An O atom (neighbours In at 2.03 Å (which has 5 O), In at 2.10 Å (6 O), In at 2.12 Å (6 O)) in a-InGaZnO (In:Ga:Zn = 2:1:1) (quenched structure 6, no defects) was studied in HSE06 ΔSCF on r²SCAN geometries (remark: not checked against measurements; a learned potential made the glass), where its O 1s core-level shift (CLS) from the mean O binding energy in the pristine film equals -0.58 eV.
Within r²SCAN + T-matrix and Boltzmann transport, the Cu interstitial (Cu_i) in InP (defects of charge +1 at 1 × 10²⁰ cm⁻³, no scattering by free electrons or holes) (remark: this method missed its lab check on dopants that give free carriers; the defect's scattering is probably a little low; rough, as an atom is too loosely held to be harmonic) is found to have a drop in κ_lat at T = 300 K of 60 % and an increase in thermal resistivity at 300 K of 24 m K/kW.